Calculated properties

Task: estimate the r2SCAN+U+rVV10 result for MnGe3I8 (R-3m).
Answer: average Bader charge of Mn 1.21 e, average Bader charge of Ge 0.75 e and average Bader charge of I -0.43 e

Task: estimate the DFT (r2SCAN) result for CaTi4S8 (R-3m).
Answer: nearest-neighbour Ti–S distance 2.43 Å and nearest-neighbour Ca–S distance 2.78 Å

Task: estimate the DFT (r2SCAN) result for Zr2RhB6 (Pbam).
Answer: 4d-projected electron count per Zr site in the occupied bands 2.9, occupied Zr 4d band center relative to the Fermi level -4.00 eV, 4d-projected electron count per Rh site in the occupied bands 8.0, occupied Rh 4d band center relative to the Fermi level -4.29 eV, 2p-projected electron count per B site in the occupied bands 2.5 and occupied B 2p band center relative to the Fermi level -5.36 eV

Q: What does DFT (r2SCAN) give for Rb3Au7 (Cmmm)?
A: The average Bader charge of Rb is 0.78 e and the average Bader charge of Au is -0.33 e.

Task: estimate the DFT (r2SCAN) result for VCrFe6 (Pm-3).
Answer: reflectance at 450 nm 54 %, reflectance at 550 nm 62 %, reflectance at 633 nm 62 % and reflectance at 650 nm 61 %

Task: estimate the DFT (r2SCAN) result for Na3Cd2TcO6 (C2/m).
Answer: average QTAIM atomic volume of Na 8.0 Å3, average QTAIM atomic volume of Cd 14.6 Å3, average QTAIM atomic volume of Tc 9.8 Å3 and average QTAIM atomic volume of O 14.1 Å3

Task: estimate the DFT (r2SCAN) result for Sr3TiRuO7 (I4mm).
Answer: bulk modulus B 158 GPa

Task: estimate the DFT (r2SCAN) result for RbGdBeF6 (P21/m).
Answer: absolute value of the nuclear quadrupole coupling constant of gadolinium 242 MHz, position of the highest-frequency peak in the gadolinium NQR spectrum 129 MHz, electric field gradient (EFG) Vzz at beryllium nuclei -0.065 ×10²¹ V/m², quadrupole asymmetry parameter for beryllium 0.93, absolute value of the nuclear quadrupole coupling constant of beryllium 0.083 MHz and position of the highest-frequency peak in the beryllium NQR spectrum 0.047 MHz

Task: estimate the DFT (r2SCAN) result for BaPtGe (Pnma).
Answer: calculated bandgap 0.00 eV

Q: What does DFT (r2SCAN) give for LaRh4Bi (F-43m)?
A: The reflectance at 450 nm is 53 %, the reflectance at 550 nm is 67 %, the reflectance at 633 nm is 68 % and the reflectance at 650 nm is 67 %.

Task: estimate the r2SCAN+rVV10 result for Zr2CBi2 (R-3m).
Answer: electric field gradient (EFG) Vzz at zirconium nuclei 2.63 ×10²¹ V/m², quadrupole asymmetry parameter for zirconium 0.00, absolute value of the nuclear quadrupole coupling constant of zirconium 11.2 MHz, position of the highest-frequency peak in the zirconium NQR spectrum 3.35 MHz, electric field gradient (EFG) Vzz at carbon nuclei -0.02 ×10²¹ V/m² and electric field gradient (EFG) Vzz at bismuth nuclei -88.9 ×10²¹ V/m²

Task: estimate the DFT (r2SCAN) result for Y2Ni3CuAs4 (P-4m2).
Answer: ρλ product along the least favorable axis 28.2 ×10⁻¹⁶ Ω m²

Task: estimate the DFT (r2SCAN) result for Sr2EuNbO6 (P21/c).
Answer: total magnetic moment per atom 0.60 μ_B/atom

Q: What does r2SCAN+U give for Ba3Co2O8 (R-3m)?
A: The m* of holes parallel to the (001) plane is 4.2 m_0 and the hole effective mass along [001] is 15 m_0.

Task: estimate the r2SCAN+rVV10 result for the 119Sn Mössbauer spectrum of Cs2Sn3Sb2S10 (P21/c).
Answer: average isomer shift relative to CaSnO3 or SnO2 1.22 mm/s

Q: What does DFT (r2SCAN) give for Ni5GaS (P4/mmm)?
A: The L* value is 83, the CIELAB a* is -2, the CIE 1976 b* coordinate is 7 and the CIELAB chroma is 7.

Q: What does DFT (r2SCAN) give for Cs2NaAg3F12 (R-3)?
A: The electron DOS mass mde is 35 m_0, the conduction band effective density of states Nc at 300 K is 5.2e+21 per cm³, the spacing of the two lowest CBs is 0.00 eV, the mh is 6.0 m_0, the DOS effective mass m*_DOS (holes) is 8.1 m_0 and the valence-band effective DOS at 300 K is 5.8e+20 per cm³.

Q: What does DFT (r2SCAN) give for Ti6GeBi2 (P-62m)?
A: The shear modulus is 50.0 GPa, the elastic modulus (E) is 131 GPa, the lateral contraction ratio ν is 0.31, the ρ is 7.63 g/cm³, the K is 113 GPa and the universal elastic anisotropy (AU) is 0.09.

Task: estimate the DFT (r2SCAN) result for Sc6Ag5 (Immm).
Answer: interband imaginary permittivity ε″ at 3 eV 8.6 and interband imaginary permittivity ε″ at 5 eV 5.7

Q: What does DFT (r2SCAN) give for CsCuCdO2 (P2/c)?
A: The nearest-neighbour Cu–O distance is 1.82 Å, the nearest-neighbour Cd–O distance is 2.26 Å and the nearest-neighbour Cs–O distance is 3.13 Å.

Task: estimate the DFT (r2SCAN) result for La2Au4GaGe3 (P-4m2).
Answer: 4s-projected electron count per Ga site in the occupied bands 1.3, occupied Ga 4s band center relative to the Fermi level -6.43 eV, 4p-projected electron count per Ga site in the occupied bands 2.2, occupied Ga 4p band center relative to the Fermi level -3.44 eV, 4s-projected electron count per Ge site in the occupied bands 1.5 and occupied Ge 4s band center relative to the Fermi level -8.87 eV

Q: What does DFT (r2SCAN) give for Sr2Pd3ZnSb4 (P-4m2)?
A: The E_form is -0.76 eV per atom.

Task: estimate the DFT (r2SCAN) result for FeCo4 (C2/m).
Answer: density of states at the Fermi level 0.77 per eV per atom

Task: estimate the DFT (r2SCAN) result for Ce2AmO6 (P-3m1).
Answer: reflectance dip wavelength 620 nm and reflectivity at the dip 18 %